UAuSb2 [P4/nmm], +2% biaxial strain in the (001) plane; PBEsol; relative change in the (001) interplanar spacing -1.934 %
AuIn$_{4}$Sb$_{5}$ [R-3m, No. 166], at the lattice parameters of In$_{4}$GaSb$_{5}$; r2SCAN; average nearest-neighbor distance ⟨d$_{NN}$⟩ 2.952 Å; ⟨d$_{NN}$⟩ (Au site, 6-fold coordination) 2.823 Å
SbVO$_{4}$ [Cmc2$_{1}$, No. 36]; r2SCAN (remark: doubtful); reciprocal of the direction-averaged inverse hole effective mass 2.522 m0
Ag$_{2}$O$_{3}$ [Fdd2, No. 43], (100) in-plane biaxial strain of +2%, no out-of-plane cell relaxation; PBEsol; calculated min. direct gap 0.545 eV
PtAg [R-3m], +1% biaxial strain in the (0001) plane; PBEsol; DOS within ~0.2 eV of E$_{F}$ 0.760 states/eV per atom; avg. Fermi velocity v$_{F}$ 4.757 10⁵ m/s; ΔE vs. the undeformed cell 3.264 meV/atom; mean biaxial stress (tension positive) 3.275 GPa
Pt$_{2}$Mn [I4$_{1}$/amd, No. 141]; r2SCAN; calculated band gap E$_{g}$ 0.00 eV
SnZnAgNaS$_{4}$ [I-4, No. 82], (100) in-plane biaxial strain of +3%, no out-of-plane cell relaxation; r2SCAN; ΔE vs. the undeformed cell 13.44 meV/atom; mean biaxial stress (tension positive) 2.891 GPa
InNi$_{8}$Ca$_{3}$ [R3m, No. 160]; SG4; DOS within ~0.4 eV of E$_{F}$ 0.881 states/eV per atom